InGaZnO<sub>4</sub> glass, reaction Ga-O + CH3OH → Ga-OCH3 + H-O of one molecule with one Ga-O bond, encounter complex before reaction at one 1.84 Å bond selected for a low-lying TS, attacked Ga centre with 4 O ligands, departing O linked to 3 Ga at 114° and 152° to that bond by r2SCAN+rVV10 (remark: a learned potential made the glass) -> Ga–O distance for the scissile bond (attacked to departing atom) 1.85 angstrom, distance from the molecule-derived O to the attacked Ga site 4.51 angstrom, O(molecule)–H(transferred) distance 1.00 angstrom, distance between the leaving O and the transferred H 4.90 angstrom